{"formula": "ErZrSb", "sg": "I4/mmm", "case": "(101) slab, Er-terminated, with Zr beneath and, on the other side, Sb-terminated, with Zr beneath", "xc": "r2SCAN meta-GGA", "average surface energy of the two slab faces [J m⁻²]": 1.41, "directionally averaged mean tensile surface stress f [N/m]": 1.5}
{"formula": "ordered ZnSe0.5S0.5", "sg": "P3m1", "case": "(01-12) slab, terminated by half a plane of Zn, with Se beneath and, on the other side, terminated by half a plane of Zn, with S beneath", "xc": "r2SCAN meta-GGA", "average surface energy of the two slab faces [J m⁻²]": 0.68, "energy of filled surface states above the top of the valence band [eV]": 0.77, "directionally averaged mean tensile surface stress f [N/m]": 0.1}
{"formula": "ordered CuGaTe0.5S1.5", "sg": "C2", "case": "(11-1) slab, CuGaTeS-terminated, with Cu beneath and, on the other side, Ga-terminated, with 2 S beneath", "xc": "r2SCAN meta-GGA", "average surface energy of the two slab faces [J m⁻²]": 0.44, "directionally averaged mean tensile surface stress f [N/m]": 0.4}
{"formula": "Ca2MgRh4Ge3", "sg": "P-4m2", "case": "(101) slab, terminated by half a plane of Ca, with RhGe beneath and, on the other side, terminated by half a plane of Ca, with MgRh beneath", "xc": "r2SCAN meta-GGA", "average surface energy of the two slab faces [J m⁻²]": 1.32, "directionally averaged mean tensile surface stress f [N/m]": 1.2}
{"formula": "YV6Sn6", "sg": "P6/mmm", "case": "(10-10) slab, terminated by 2 Sn, with 4 V beneath and, on the other side, YV2Sn2-terminated, with 2 Sn beneath", "xc": "r2SCAN meta-GGA", "average surface energy of the two slab faces [J m⁻²]": 1.59, "directionally averaged mean tensile surface stress f [N/m]": 0.6}
{"formula": "Fe3Al9Si", "sg": "P63/mmc", "case": "(10-11) slab, Fe2Si-terminated, with 2 Al beneath and, on the other side, terminated by 2 Al, with Al beneath", "xc": "r2SCAN meta-GGA", "average surface energy of the two slab faces [J m⁻²]": 1.50, "directionally averaged mean tensile surface stress f [N/m]": 1.7}
{"formula": "LuCo3B2", "sg": "P6/mmm", "case": "(11-20) slab, LuCoB2-terminated, with 2 Co beneath and, on the other side, terminated by 2 Co, with LuCoB2 beneath", "xc": "r2SCAN meta-GGA", "average surface energy of the two slab faces [J m⁻²]": 2.88, "directionally averaged mean tensile surface stress f [N/m]": -1.9}
{"formula": "C14H16N2O8Zn", "sg": "P-1", "case": "(010) slab, terminated by half a plane of H, with 2 H and O beneath and, on the other side, terminated by half a plane of H, with O and CH beneath", "xc": "r2SCAN+rVV10", "average surface energy of the two slab faces [J m⁻²]": 0.33, "energy of filled surface states above the top of the valence band [eV]": 0.33, "directionally averaged mean tensile surface stress f [N/m]": 0.8}